Formula & Symmetry & System & Theory & Remark & Result \\
\hline
diamond cubic Si & - & B(Si)–S(Si) complex, most stable geometry for each charge state & HSE06 & - & minimum principal component of the elastic dipole tensor, charge state +1, Fermi level at the valence band maximum (positive for expansion) -10.8 eV; middle principal elastic dipole moment at charge +1, Fermi level at VBM (sign convention: positive expands the crystal) -10.8 eV; largest principal value of the elastic dipole tensor in charge state +1 with the Fermi level at the VBM (positive for lattice expansion) 0.3 eV \\
aqueous cleavage of the Sn-O bond of Sn(OH)3-OZn(OH)(H2O)2 (a cluster model of an oxide of In, Ga, Zn or Sn, such as IGZO or ITO) by acid hydrolysis with H3O⁺ & - & reactants plus 3 explicit H2O, etchant conc. 1 M, hydrolysis route & PBE0-D3(BJ)/SMD//B3LYP-D4 & this method missed its lab check; the change with temperature is unreliable; the metal has fewer neighbors than in many solids, so may react far more easily than its film; the metal may hold too few waters; ωB97M-V's barriers on metals are below measured ones; forms with a further bridge, which can be much lower, were left out & log₁₀(k_TST/s⁻¹) per bond (80 °C, [etchant] = 1 M) 6.1; log₁₀(k_TST/s⁻¹) per bond (160 °C, [etchant] = 1 M) 7.2 \\
RhCl(CO)₂ adsorbed on CH₃-precovered Rh(211) with 7.5 CH₃ per nm² & - & supercell area of 1.07 nm² & RPBE//rev-vdW-DF2 & the same calculation in rev-vdW-DF2 missed its lab check on clean surfaces; the layer rearranges into a higher form than its reference, and a lower one may exist; an adsorbed state may be short-lived; it may split as it lands & E_ads − E_ads(clean surface), positive if weaker 3.60 eV \\
4H-SiC & P63mc & C on Si's site next to N on C's site, 4H polytype, charge 0, spin 1/2, on the hexagonal site of C and the quasi-cubic site of Si, about Cs symmetry, nucleus: N with 3 Si at 1.77 Å, part of the defect, 2.76 Å from the atom with the most spin & DD-PBE0 on HSE06 geometries & - & ¹⁴N isotropic hyperfine coupling constant 8.87 MHz; ¹⁴N dipolar HFCC A_dip (A∥ = A_iso + 2A_dip) 1.06 MHz; ¹⁴N quadrupole coupling constant e²qQ/h -2.41 MHz; atomic spin population (Voronoi partitioning) 0.022 electrons \\
amorphous indium gallium zinc oxide with an atomic ratio of In:Ga:Zn = 3:2:1 & - & O atom (bonded to 1 In, 1 Ga and 2 Zn; 3.51 Å from the defect) at interstitial H (charge -1; as a hydroxyl; nearest metals Zn at 2.4 Å, Zn at 2.6 Å, Ga at 2.7 Å, In at 2.7 Å and In at 3.0 Å) & r²SCAN & such values missed their lab check; a learned potential made the glass; metals trap two of the electrons, and in HSE06 such forms are almost never as stable as charge +1; includes a lasting rearrangement of the glass & C_Q(¹⁷O) -3.68 MHz; η_Q 0.31 \\
Al₃Ru₂ & I4/mmm, tetragonal & Oᵢ–V(Al) complex, empty 2a site of the Al sublattice & r²SCAN & only metastable, as the same atoms are lower as a pair & relaxation volume in a 245-site supercell 1.6 Å3; nearest defect atom–Al distance 1.81 Å; d(O–vac) 1.57 Å; Bader charge of the O defect atom -1.27 e \\
amorphous oxide of In and Zn in the atomic ratio 2:1 & - & Zn atom (bonded to 4 O; to 5 O without the defect; 2.38 Å from the defect) at an O vacancy (charge +2; the missing O was bonded to 3 In and 1 Zn; nearest metals In at 2.3 Å, Zn at 2.4 Å, In at 2.7 Å, In at 2.8 Å and In at 3.0 Å) & LAK on r2SCAN geometries & such values missed their lab check; a learned potential made the glass; includes a lasting rearrangement of the glass & QCC C_Q for Zn-67 30.9 MHz \\
transition state of the gas-phase insertion TaH3Cp2 + SiCl2 → TaH2(SiHCl2)Cp2 & - & on the singlet surface & ωB97X-D3(BJ) & - & r(Ta–H) for the bond being broken 1.85 Å; MBO(Ta–H) for the breaking bond 0.44; bond-forming Ta···Si distance 2.87 Å; Mayer bond order of the forming Ta-Si bond 0.59; bond-forming Si···H distance 1.65 Å; Mayer bond order of the forming Si-H bond 0.48 \\